Calculations on Na$_{2}$LiVS$_{4}$ (Pmn2$_{1}$, orthorhombic) with DFT (r2SCAN) yield an E$_{form}$ of -1.22 eV/atom.

Calculations on Ca$_{2}$Pt$_{4}$Ga$_{3}$Sn (P-4m2, tetragonal) with DFT (r2SCAN) yield an average Ca Bader charge of 1.47 e, an average Pt Bader charge of -1.23 e, an average Ga Bader charge of 0.47 e and an average Sn Bader charge of 0.59 e.

With r2SCAN+U+rVV10, we obtain for C22H34CoN2O20Zn (P-1) a band gap pressure coefficient of -74.9 meV/GPa, a computed ∂E$_{g}$/∂(ln V) of 1.60 eV, a computed direct band gap deformation potential ∂E$_{g}$,dir/∂ln V of 1.41 eV and a K of 21.3 GPa.

With r2SCAN shifted to the HSE06 gap, we obtain for Eu(OH)$_{2}$Cl (P2$_{1}$/m, monoclinic) a refractive index at 589 nm in a direction 50° from the a axis of 1.89, a n (λ = 589 nm, E at 27° to c) of 1.95 and a n$_{b}$(589 nm) of 2.04.

With DFT (r2SCAN), we obtain for BaRh2Ga2 (Fddd) an average Ba Bader charge of 1.32 e, an average Rh Bader charge of -0.86 e and an average Ga Bader charge of 0.20 e.

Calculations on La$_{6}$Rh$_{3}$Pd (P2$_{1}$/m, monoclinic) with DFT (r2SCAN) yield a lanthanum 5d occupation number per atom of 2.0, a DOS-weighted average of E − E$_{F}$ over occupied La 5d states of -1.99 eV, a lanthanum 4f occupation number per atom of 0.2, a DOS-weighted average of E − E$_{F}$ over occupied La 4f states of -2.21 eV, a rhodium 4d occupation number per atom of 8.3 and a DOS-weighted average of E − E$_{F}$ over occupied Rh 4d states of -2.72 eV.

With r2SCAN+U, we obtain for NaCeNiF$_{6}$ (P-31c, trigonal) a cell volume per atom of 14.2 Å^3/atom.

With r2SCAN+rVV10 shifted to the HSE06 gap, we obtain for Na$_{7}$Al$_{2}$Sb$_{5}$ (P2$_{1}$/m, monoclinic) a computed onset–gap separation (E$_{onset}$ − E$_{gap}$) of 0.65 eV, a threshold energy for direct absorption of 10 per micrometer of 2.10 eV, an α$_{dir}$(589 nm) of 10 per μm and an ideal solar cell efficiency for a 0.5 μm thick absorber with direct absorption only of 14.7 %.

Calculations on Y$_{4}$GeSb$_{2}$Se (P2/m, monoclinic) with r2SCAN+rVV10 yield a shear modulus of elasticity of 43.8 GPa, a Young's modulus (Y) of 109 GPa, a Poisson ratio of 0.24, a density ρ of 5.76 g/cm³, a K of 69.9 GPa and a universal elastic anisotropy index of 0.93.

Calculations on Ba2CaCuMn2F14 (C2/c) with r2SCAN+U yield a magnetization of 0.30 T.

Calculations on Ti$_{6}$MnSn$_{2}$ (P-62m, hexagonal) with DFT (r2SCAN) yield a tin 5p occupation number per atom of 3.2 and a DOS-weighted average of E − E$_{F}$ over occupied Sn 5p states of -3.06 eV.

With hybrid DFT (HSE06), we obtain for tetragonal rubidium manganese hydride Rb3MnH5 (I4/mcm) a computed direct band gap of 3.84 eV.